First-principles data

crystal; case; functional; remark; result
uncoated wurtzite-phase ZnO (10-10); ordered monolayer of the alcohol C10H5F17O (R-OH → RO* + H*, R = 1H,1H,2H,2H-perfluorodecyl, H* on a surface anion), grafting density 2.39 molecules/nm², 2 per simulation cell; optB88-vdW on rev-vdW-DF2 geometries; "not checked against measurements; protons moved, so the layer isn't quite the equation's product"; ΔE_rxn per molecule (vs uncoated surface + gas, negative if favourable) -2.49 eV
clean Ir(111); ordered monolayer of the alkyne C20H38 (R-C≡CH → RCC* + ½ H2, R = octadecyl), grafting density 3.93 molecules/nm², 1 per simulation cell; BEEF-vdW on rev-vdW-DF2 geometries; "not checked against measurements; a thicker slab probably binds a little more strongly"; ΔE_rxn per molecule (vs uncoated surface + gas, negative if favourable) -2.45 eV
clean Al(111); ordered monolayer of the phosphonic acid C6H6F9O3P (R-PO(OH)2 → RPO3H* + ½ H2, R = 1H,1H,2H,2H-perfluorohexyl), grafting density 2.42 molecules/nm², 1 per simulation cell; optB88-vdW on rev-vdW-DF2 geometries; "not checked against measurements; a thicker slab binds a little more weakly"; ΔE_rxn per molecule (vs uncoated surface + gas, negative if favourable) -3.19 eV
clean RuAl(110); ordered monolayer of the carboxylic acid C5H10O2 (R-COOH → RCOO* + ½ H2, R = butyl), grafting density 5.32 molecules/nm², 2 per simulation cell; rev-vdW-DF2; "not checked against measurements; r2SCAN+rVV10's magnetism here may be an artefact"; "ΔE_rxn per molecule (vs uncoated surface + gas, negative if favourable) -1.58 eV; ΔE_rxn per unit area (vs uncoated surface + gas, negative if exothermic) -8.4 eV/nm²; surface work function prior to functionalisation 4.95 eV"
clean Rh(111); ordered monolayer of the phosphonic acid C6H7O3P (R-PO(OH)2 → RPO3* + H2, R = phenyl), grafting density 4.02 molecules/nm², 2 per simulation cell; rev-vdW-DF2; not checked against measurements; "ΔE_rxn per molecule (vs uncoated surface + gas, negative if favourable) -1.19 eV; ΔE_rxn per unit area (vs uncoated surface + gas, negative if exothermic) -4.8 eV/nm²; surface work function prior to functionalisation 5.45 eV"
clean Pt(111); ordered monolayer of the amine C4H11N (R-NH2 → RNH2*, R = butyl), grafting density 3.75 molecules/nm², 1 per simulation cell; r2SCAN+rVV10 on rev-vdW-DF2 geometries; not checked against measurements; "ΔE_rxn per molecule (vs uncoated surface + gas, negative if favourable) -1.54 eV; surface work function prior to functionalisation 5.85 eV"
Ge(100)-(2×1), with one H on each dimer atom; ordered monolayer of the alkene C14H12 (Ge-H* + R-CH=CH2 → Ge-CH2CH2R*, R = biphenyl-4-yl), 3.13 molecules per nm², 2 per cell; rev-vdW-DF2; not checked against measurements; "ΔE_rxn per molecule (vs uncoated surface + gas, negative if favourable) -1.79 eV; ΔE_rxn per unit area (vs uncoated surface + gas, negative if exothermic) -5.6 eV/nm²"
TiO2(101) (anatase, clean surface); ordered monolayer of the alcohol C10H5F17O (R-OH → RO* + H*, R = 1H,1H,2H,2H-perfluorodecyl, H* on a surface anion), grafting density 2.58 molecules/nm², 1 per simulation cell; optB88-vdW on rev-vdW-DF2 geometries; "not checked against measurements; protons moved, so the layer isn't quite the equation's product"; ΔE_rxn per molecule (vs uncoated surface + gas, negative if favourable) -2.25 eV
clean Ta(110); ordered monolayer of the phosphonic acid C18H39O3P (R-PO(OH)2 → RPO3* + H2, R = octadecyl), grafting density 5.21 molecules/nm², 2 per simulation cell; optB88-vdW on rev-vdW-DF2 geometries; not checked against measurements; ΔE_rxn per molecule (vs uncoated surface + gas, negative if favourable) -5.76 eV
bare tetragonal SrTiO3(001), SrO-ended; ordered monolayer of the thiol C18H38S (R-SH → RS* + H*, R = octadecyl, H* on a surface anion), grafting density 3.3 molecules/nm², 1 per simulation cell; optB88-vdW on rev-vdW-DF2 geometries; not checked against measurements; ΔE_rxn per molecule (vs uncoated surface + gas, negative if favourable) -3.42 eV
clean rutile SnO2 (110) surface; ordered monolayer of the alcohol C4H10O (R-OH → RO* + H*, R = butyl, H* on a surface anion), grafting density 4.66 molecules/nm², 2 per simulation cell; BEEF-vdW on rev-vdW-DF2 geometries; "not checked against measurements; sensitive to the slab's thickness; protons moved, so the layer isn't quite the equation's product"; ΔE_rxn per molecule (vs uncoated surface + gas, negative if favourable) -1.27 eV
clean Pd(111); ordered monolayer of the thiol C4H10S (R-SH → RS* + ½ H2, R = butyl), grafting density 5.09 molecules/nm², 1 per simulation cell; optB88-vdW on rev-vdW-DF2 geometries; "not checked against measurements; r2SCAN+rVV10's magnetism here may be an artefact"; ΔE_rxn per molecule (vs uncoated surface + gas, negative if favourable) -1.79 eV